formula; system; method; remark; result
conversion of surface-bound Al(CH3)3Cl and RuCl(CO)3 into surface-bound Ru(CH3)Cl(CO)3 and Al(CH3)2Cl on Ru(0001); -; r2SCAN+rVV10//rev-vdW-DF2; "this method puts whole depositions too far uphill; a bond is so stretched that an adsorbate may be little more than its pieces"; ΔEr (each adsorbed species calculated separately) 1.00 eV
clean Pt(111) surface; reaction Hf(OtBu)4 → Hf(OtBu)3* + OtBu* (Hf(OtBu)4 = tetrakis(tert-butoxo)hafnium), 1.67 nm² cell; rev-vdW-DF2//r2SCAN+rVV10; "not checked against measurements; its electronic state is in doubt"; adsorbed-product state energy with respect to the isolated reactants -1.90 eV
amorphous SiO2 with 4.1 OH per nm²; reaction O-H* + RuO4 → O-RuO3(OH)*, 1.45 nm² cell; optB88-vdW//r2SCAN+rVV10; "not checked against measurements; one patch of a glass that a learned potential made; the slab has a lower form"; adsorbed-product state energy with respect to the isolated reactants 0.41 eV
B- and P-doped silica glass with B:P:Si = 3:2:14 (simulated as Si28B6P4O75); reaction P-O + H2 → P-H + H-O of one molecule with one P-O bond, at one 1.56 Å bond picked as typical, with the attacked P bonded to 4 O, and the leaving O to 1 P and 1 Si at an angle of 143° to the bond; PBE0-D3(BJ) on r2SCAN+rVV10 geometries; "the same calculation in r2SCAN+rVV10 missed its lab check on reaction energies; the glass is a bond-switching model"; E(product) − E(empty glass) − E(free molecule) 0.45 eV
the reaction AlHF2* → AlHF* + F* on Mo(110); -; optB88-vdW//rev-vdW-DF2; "this method puts whole depositions too far uphill; a bond is so stretched that an adsorbate may be little more than its pieces"; ΔEr (each adsorbed species calculated separately) 0.50 eV
the reaction IrF* → Ir* + F* on Ir(111) precovered with 3.9 C per nm²; 1.03 nm² cell; RPBE//rev-vdW-DF2; "this method puts whole depositions too far uphill; the search may have missed a lower arrangement of the layer"; ΔEr (each adsorbed species calculated separately) 1.52 eV
OH/NH-covered β-Si3N4(0001), with 6.0 OH nm⁻² and 6.0 NH nm⁻²; reaction N-H* + Ru(EtCp)(NC4H4) → N-Ru(EtCp)* + pyrrole (Ru(EtCp)(NC4H4) = (ethylcyclopentadienyl)(pyrrolyl)ruthenium), 1.50 nm² cell; HSE06-D3(BJ)//r2SCAN+rVV10; "not checked against measurements; other bonds change too; the slab has a lower form"; "adsorbed-product state energy with respect to the isolated reactants 0.20 eV; overall reaction energy, separated reactants to separated products 1.03 eV; by-product desorption energy 0.83 eV"
the reaction CH3CCHCCH2* → CH2CCHCCH2* + H* on Al-terminated θ-CuAl2(001); -; RPBE//rev-vdW-DF2; not checked against measurements; ΔEr (each adsorbed species calculated separately) 0.72 eV
reaction SiHI2* → SiI2* + H* on Si-terminated ZrSi2(021) (axes c < a < b); -; RPBE//rev-vdW-DF2; not checked against measurements; ΔEr (each adsorbed species calculated separately) -0.36 eV
the reaction TaI* → Ta* + I* on Si-terminated TaSi2(10-12); -; r2SCAN+rVV10//rev-vdW-DF2; "this method puts whole depositions too far uphill; the surface itself rearranges"; ΔEr (each adsorbed species calculated separately) 1.09 eV
elementary step SiI2(CH3)2* + * → SiI(CH3)2* + I* on Cu(111); -; optB88-vdW//rev-vdW-DF2; "not checked against measurements; an adsorbate has partly split"; ΔEr (each adsorbed species calculated separately) -1.16 eV
clean W(110) surface; "reaction AlMe3 → C3H8Al* + H* (by C-H scission; AlMe3 = trimethylaluminium), 1.13 nm² cell"; RPBE//r2SCAN+rVV10; not checked against measurements; adsorbed-product state energy with respect to the isolated reactants -0.91 eV
hydroxylated monoclinic ZrO2(-111) facet bearing 4.5 bridging OH groups per square nanometer; "reaction O-H* + MoO2Cl2 → O-MoO2Cl* + HCl at a full inhibitor layer of butylphosphonic acid (bound by BuPO3H2 + OH* → PC4H10O3* + H2O; 4.5 per nm²), less one molecule per cell,, 1.33 nm² cell"; HSE06-D3(BJ)//r2SCAN+rVV10; "not checked against measurements; the reference layer relaxed to a lower form"; overall reaction energy, separated reactants to separated products 0.31 eV
surface decomposition of SiHN(CH3)2* to SiN(CH3)2* + H* on the Si termination of NiSi2(111); -; r2SCAN+rVV10//rev-vdW-DF2; not checked against measurements; ΔEr (each adsorbed species calculated separately) -0.15 eV
the reaction Al(CH3)3* + RhCl(CO)2* → Al(CH3)3Cl* + Rh(CO)2* on Rh(111); -; optB88-vdW//rev-vdW-DF2; "this method puts whole depositions too far uphill; a pose with a barely broken bond is lower"; ΔEr (each adsorbed species calculated separately) 0.98 eV
amorphous HfO2 with 6.7 OH per 100 Å² of surface; "reaction HfCp(NMe2)3 → HfCp(NMe2)3* (between the inhibitors; HfCp(NMe2)3 = (cyclopentadienyl)tris(dimethylamido)hafnium) at a full inhibitor layer of 1,3-dimethylimidazol-2-ylidene (bound by IMe + H* → C5H9N2*; 0.8 per nm²), 1.19 nm² cell"; r2SCAN+rVV10; "not checked against measurements; one patch of a glass that a learned potential made"; adsorbed-product state energy with respect to the isolated reactants -1.92 eV
H-terminated Si(110) (one H per surface Si atom); etch step F2(g) → F (on a further H) + F (on the site's own Si), with the surface's Si-Si (the named bond) and Si-H parted, which frees HF (the first reaction of F2 near the Si-Si back bond of (*Si)(*SiH)2SiF), 1.25 nm² cell; HSE06-D3(BJ)//r2SCAN+rVV10; not checked against measurements; reaction energy ΔEr (product relative to isolated reactants) -5.93 eV
SiClF2* → SiClF* + F* on the Mo/Si-terminated (110) surface of tetragonal MoSi2; -; rev-vdW-DF2; not checked against measurements; ΔEr (each adsorbed species calculated separately) 0.76 eV
surface decomposition of SiBrCl2* to SiBrCl* + Cl* on the Si termination of NbSi2(10-12); -; r2SCAN+rVV10//rev-vdW-DF2; not checked against measurements; ΔEr (each adsorbed species calculated separately) -0.41 eV
Cu2O(100) model of the Cu native oxide, with 5.6 bridging OH sites per nm²; "reaction C5H7O2* + H* → Hacac at a full inhibitor layer of acetylacetone (enol) (bound by Hacac + OH* → C5H7O2* + H2O; 2.8 per nm²), 1.43 nm² cell"; HSE06-D3(BJ)//r2SCAN+rVV10; r2SCAN+rVV10 missed its lab check on layers' densities and losses; ΔEr (products adsorbed on the surface) 2.22 eV
Ru(CO)_ads → Ru_ads + CO_ads step on the Al-terminated RuAl(100) surface; -; optB88-vdW//rev-vdW-DF2; this method puts whole depositions too far uphill; ΔEr (each adsorbed species calculated separately) 1.35 eV
amorphous Al2O3 with 7.2 OH per 100 Å² of surface; "reaction MoOF4 → MoOF3* + F* at a full inhibitor layer of acetylacetone (enol) (bound by Hacac + OH* → C5H7O2* + H2O; 3.6 per nm²), less one molecule per cell,, 1.11 nm² cell"; r2SCAN+rVV10; "not checked against measurements; in the adsorbed product the ligand only bridges to the surface; one patch of a glass that a learned potential made; the slab has a lower form"; adsorbed-product state energy with respect to the isolated reactants -1.67 eV
CH3CH(CH2)NC(CH3)O* + O* → CH3CH(CH)NC(CH3)O* + OH* step on the (0001) surface of Co; -; r2SCAN+rVV10//rev-vdW-DF2; not checked against measurements; ΔEr (each adsorbed species calculated separately) 0.12 eV
Co(CH2CHCH2)_ads → Co_ads + CH2CHCH2_ads step on the Si-terminated CoSi2(111) surface; -; RPBE//rev-vdW-DF2; this method puts whole depositions too far uphill; ΔEr (each adsorbed species calculated separately) 0.67 eV